Simulation summary

Crystal & Symmetry & Case & Theory & Calculated bandgap energy [eV] \\
\hline
RhCuAl$_4$ & I422, no. 97 & +2.4% [001] uniaxial strain & DFT-PBEsol & 0.0 \\